Computed values

r2SCAN+rVV10 gives P63/mmc Ti3AlC2(0001) on P4/nmm NdOCl(001) (remark: this method failed a lab check: work of separation) a work of separation of 1.25 J/m². r2SCAN+rVV10 gives a cubic CuBr(110)/tetragonal AlInP2(100) [zincblende (110)] stack a work of separation of 1.22 J/m², a shortest distance across of 2.18 Å and an interface dipole of -0.34 eV. r2SCAN+rVV10 predicts that a hexagonal NbB2(10-11)/rhombohedral InF3(10-14) stack (remark: this method failed a lab check: work of separation) has a work of separation of 1.37 J/m². r2SCAN+rVV10 gives a rhombohedral GeSb2Te4(0001)/orthorhombic Y3TaO7(110) stack a work of separation of 0.40 J/m², a shortest distance across of 2.79 Å and an interface dipole of -0.24 eV.